Calculated properties

| crystal | space group | system | functional | remark | result |
|---|---|---|---|---|---|
| (La, W)-codoped t-Hf0.5Zr0.5O2 (P42/nmc) with dopants on 6.25% and 3.12% of cation sites, respectively | - | 0 GPa, Zr15Hf14La2WO64 quasirandom supercell, single configuration | r2SCAN+rVV10 | this method missed its lab check | total energy relative to the ferroelectric orthorhombic phase (Pca21) 16.0 meV per formula unit |
| hydroxylated monoclinic HfO2(-111) with 2.3×10¹⁴ cm⁻² terminal and 2.3×10¹⁴ cm⁻² bridging OH groups | - | reaction O-H* + O-Zr(C5H5)(NMe2)2* → (O)2Zr(C5H5)(NMe2)* + HNMe2 (later ligand exchange; following O-H* + ZrCp(NMe2)3 → O-Zr(C5H5)(NMe2)2* + HNMe2; the grafted Zr is bonded to two O of the surface), in-plane supercell area 1.31 nm² | rev-vdW-DF2//r2SCAN+rVV10 | r2SCAN+rVV10 missed its lab check on barriers; a higher saddle may lie on the way | activation barrier 1.11 eV; reverse barrier from the adsorbed products 0.41 eV; overall activation energy, largest rise from any state to a later one, with desorption included 1.20 eV |
| reaction Co(Me-amd)2(g) + 5/4 SiH4(g) → Co(s) + 5/4 [CH3][N]1[SiH]2[N]([CH3])[C]12[CH3](g) + 3/2 CH2NH(g) + 3/2 CH4(g) | - | Me-amd: N,N'-dimethylacetamidinate | RPBE//rev-vdW-DF2 | this method missed its lab check, putting depositions too far uphill | ZPE-uncorrected reaction energy (electronic energies only) -0.69 eV; free energy of reaction, ΔG_r, at 200 °C and a partial pressure of 1 bar for each gas -2.04 eV; free energy of reaction, ΔG_r, at 300 °C and a partial pressure of 1 bar for each gas -2.34 eV; free energy of reaction, ΔG_r, at 400 °C and a partial pressure of 1 bar for each gas -2.63 eV |
| AlAs | - | H_i–V_As pair, charge 0, C2v symmetry, local vibrational mode: the 4th highest of 7, mostly of atoms other than the defect's H, in a phonon gap | r2SCAN | its lab check passed, but had no case like this; the cell may be too small; may depend on the cell's size and k-points | harm. freq. 303 cm⁻¹ |
| H interstitial near the o-Hf0.5Zr0.5O2(100)/a-Al2O3 interface | - | 2.1 Å into the amorphous Al2O3 from interface 2, bonded to 1 O at charge +1, bonded to 1 Al at charge -1, Fermi level at the VBM of orthorhombic Hf0.5Zr0.5O2, against H2 molecules | HSE06 | one site in one model; not checked against measurements | formation energy of the defect with charge q = +1 -3.30 eV; formation energy of the defect with charge q = 0 2.44 eV; formation energy of the defect with charge q = -1 4.60 eV |
| α-cristobalite SiO2(101) slab terminated by 4.9 single Si–OH groups per nm² of surface | - | etch step (*O)3Si(CH3) + HCl(g) → (*O)3SiCl + CH4(g) (HCl replacing CH3), A_cell = 1.63 nm² | RPBE//r2SCAN+rVV10 | not checked against measurements | reactant adsorption energy (negative if bound) -0.11 eV |
| (0001) face of hexagonal-phase La2O3 after hydroxylation, with OH at an areal density of 10.0 nm⁻² | - | surface O atom (bonded to H and 2 La, and to Al of the adsorbate; donating an H bond to O; 0.1 Å above the adsorbate-free surface's top heavy atom) beside the adsorbed product of the step O-AlMe2* + H2O → O-AlMe(OH)* + CH4 (earlier: AlMe3 monomer binds at O-H and loses Me as CH4), adsorbate coverage of 0.83 per nm² | r2SCAN on r2SCAN+rVV10 geometries | one of several forms of this termination; the surface is metastable, as it has a lower form; the product may have lower forms | Bader effective charge of oxygen in the ground state -1.49 e |
| cubic AlRu | Pm-3m | Br_i migration | PBEsol + harmonic transition-state theory on rescaled r2SCAN geometries and vibrations | not checked against measurements; the small cell strains the interstitial, raising its energy; the small cell strains the saddle, raising its energy; most of the impurity would be trapped at vacancies, so a measured diffusivity would be lower | log₁₀ D (D in m²/s) at 100 °C -19.8; log₁₀ D (D in m²/s) at 400 °C -13.6; log₁₀ D (D in m²/s) at 800 °C -10.8; apparent activation energy of the diffusion coefficient at 400 °C 1.02 eV; common logarithm of the diffusion frequency factor D₀ in m²/s at 400 °C -6.0 |
| antipolar o-phase of ZrO2 with space group P 2_1/b 2_1/c 2_1/a (Pbca) | - | +2% biaxial strain relative to the polar phase's (101) plane, lowest-energy orientation for this phase | r2SCAN+rVV10 | - | mean Zr charge state from Bader partitioning, positive for electron loss 2.69 e; mean O charge state from Bader partitioning, positive for electron loss -1.35 e |
| AlN | - | Hf_Al–Ge_Al pair, charge -1, spin 1/2, about Cs symmetry, nucleus: Al with 4 N at 1.88 to 1.90 Å, 5.3 Å from the atom with the most spin, mean of 2 alike | r2SCAN on HSE06 geometries | - | ²⁷Al quadrupolar coupling constant 1.54 MHz; net spin within the atom's Voronoi cell 0.004 electrons |
| cubic Y2O3 | Ia-3 | F_O, μ_tot(q = 0) = 1 μB, μ_tot(q = -1) = 0 μB, q = -1 in a metastable atomic configuration | HISS | a lower electronic state was found; such values missed their lab check | energy released on relaxing charge state 0 from the equilibrium geometry of charge state -1 to its own 0.97 eV; Huang–Rhys factor on the q = 0 potential energy surface, starting from the q = -1 structure 23; effective harmonic phonon energy of the q = 0 potential energy curve in the 0/-1 configuration coordinate diagram 35 meV; energy released on relaxing charge state -1 from the equilibrium geometry of charge state 0 to its own 0.79 eV; Huang–Rhys factor on the q = -1 potential energy surface, starting from the q = 0 structure 19; effective harmonic phonon energy of the q = -1 potential energy curve in the 0/-1 configuration coordinate diagram 33 meV |
| surface reaction SiH3CH3* → SiH2CH3* + H* over CoSi(100) (Co/Si termination) at an iPr-amd coverage of 1.3 per nm² | - | 1.56 nm² cell, iPr-amd: N,N'-diisopropylacetamidinate | r2SCAN+rVV10//rev-vdW-DF2 | not checked against measurements; it may split as it lands; the slab's lower magnetic state isn't used | reaction energy at infinite separation of the adsorbed species -0.49 eV |
| InGaZnO4 with an amorphous structure | - | reaction Ga-O + H2O → Ga-OH + H-O of one molecule with one Ga-O bond, reaction at Ga in 4-fold O coordination, cleaving a representative 1.84 Å bond to O that is linked to 2 Ga and 1 Zn at 115° and 122° to the cleaved bond | r2SCAN+rVV10 | a learned potential made the glass; other bonds change too; the attacked bond doesn't fully break; a higher saddle may lie on the way | zero-point vibrational energy (ZPVE) correction to the saddle-point energy relative to the free molecule and the gas-free glass 0.02 eV |
| polar orthorhombic (Pca21) ZrO2 with Y on 6.25% of the cation sites and Mo on 3.12% of the cation sites | - | 0 GPa, Zr29Y2MoO64 quasirandom supercell, single configuration | r2SCAN | not checked against measurements | average high-frequency dielectric constant ε_∞ 5.08 |
| V_Ga near the interface of Al2SiO5 with the (0001) face of GaN | - | GaN (0001) Ga-face against Al2SiO5, interface 1, 0.8 Å into GaN, site bonded to 3 N + 1 O | TASK | one site in one model; a metastable level in HSE06; a broken-symmetry spin state; the same calculation in HSE06 missed its lab check | ε(+1/0) − E_VBM, GaN 0.40 eV; ε(0/-1) − E_VBM, GaN 0.70 eV |
| reaction Si3H8* → SiH3SiHSiH3* + H* on Si-terminated PtSi(011) (axes b < a < c) precovered with 3.8 CH3 per nm² | - | slab cell with a surface area of 1.58 nm² | RPBE//rev-vdW-DF2 | - | reverse E_a relative to isolated adsorbed products 1.53 eV; TS energy vs. gas-phase reactant 0.67 eV; change in apparent activation energy relative to the clean surface, both measured from the gas phase 0.19 eV |
| SiO2 on (1-100) 4H-SiC | - | Si atom (bonded to 3 C at 1.83 to 1.88 Å and 1 Si at 2.25 Å; bonded to the added Si; 1.3 Å into the 4H-SiC from the interface) at Si on C's site (charge 0; 0.2 Å into the amorphous SiO2 from the interface) in a stack | r2SCAN ΔSCF on HSE06 geometries | atoms' shifts narrowly missed their lab check; one small model of the interface; the frozen core made Si's shifts 12% too large in test molecules | Si 2p BE shift vs. the same atom without the defect -0.56 eV |
| reactant complex (RC) of the protolysis WOCl4(g) + PH3(g) → WO(PH2)Cl3(g) + HCl(g) | - | S = 0 | ωB97X-D3(BJ) | - | molar entropy at 298 K and 1 bar referenced to the isolated reactants -144.8 J/(mol K); sum of Hirshfeld atomic charges Σq over the fragment from reactant 1 -0.19 e |
| H-occupied O vacancy in amorphous In-Ga oxide with In:Ga = 1:1 | - | site mean | HSE06 + transition-state theory with r2SCAN prefactors | a learned potential made the glass; not checked against measurements; in r2SCAN it would probably ionise first at some sites; leaves out hops that are too fast for the theory, which lowers the mean | log10(k/s⁻¹) of the lowest-barrier metal-to-metal H hop at 400 °C, q = +1 1.5 |
| TaBr5 adsorbed on Si-terminated TaSi2(10-12) precovered with 6.5 Br per nm² | - | slab cell with a surface area of 1.53 nm² | rev-vdW-DF2 | - | Bader net charge Q_ads 0.00 e; ΔΦ_ads -0.20 eV; maximum harmonic vibrational wavenumber of the adsorbate 278 cm⁻¹ |
| SiH2F dissociation into SiH2 and F on NiSi(010) | - | - | non-spin-polarized r2SCAN+rVV10//rev-vdW-DF2 in VASP | the same calculation in rev-vdW-DF2 missed its lab check; these minima needn't be the lowest | intrinsic forward barrier from the minimum immediately before the transition state 0.078 eV; E_a,rev from the local minimum directly following the TS 0.809 eV |
| α-quartz GeO2 | P3121 | N_O–N_O pair, charge +1, spin 1/2, about C1 symmetry, nucleus: N with 1 N at 1.35 Å and 2 Ge at 1.95 to 1.96 Å, part of the defect and with the most spin | HSE06 | - | a_iso(¹⁴N) 29.5 MHz; ¹⁴N anisotropic hyperfine constant b (A∥ = a + 2b) 26.2 MHz; e²Qq/h (¹⁴N) 3.34 MHz; asymmetry parameter of the electric-field-gradient (EFG) tensor 0.47; net spin within the atom's Voronoi cell 0.486 electrons; spin-up minus spin-down s occupation in the atom's PAW sphere 0.016 electrons |
| Al(CH3CH(CH2)CH3)2F* → Al(CH3CH(CH2)CH3)2* + F* step on Al-terminated ZrAl3(110) in the D0₂₃ (tI16) structure | - | - | harmonic transition-state theory on r2SCAN+rVV10//rev-vdW-DF2 | the same calculation in rev-vdW-DF2 missed its lab check on barriers | log10 of the rate constant of the forward reaction in s⁻¹ at 200 °C 7.8; log10 of the rate constant of the forward reaction in s⁻¹ at 300 °C 8.7; log10 of the rate constant of the forward reaction in s⁻¹ at 400 °C 9.4; log10(k_rev/s⁻¹) at 300 °C, per site at unit coverages 10.2; log10 of the probability of reaction per surface impingement from the gas at 300 °C 0.0 |
| 4H-SiC | - | O_i–Al_Si pair, 4H polytype, charge +1, Cs symmetry, local vibrational mode: the 3rd highest of 4, mainly a stretch of Si-O, in a phonon gap | RPBE at r2SCAN's lattice | its lab check passed, but had no case like this | harm. freq. 676 cm⁻¹ |